Computed values

Within MACE-MPA-0 (machine-learned potential), La4PdPt3P2As2O4 (#42) is found to have a Debye temperature from elastic constants of 248.4 K.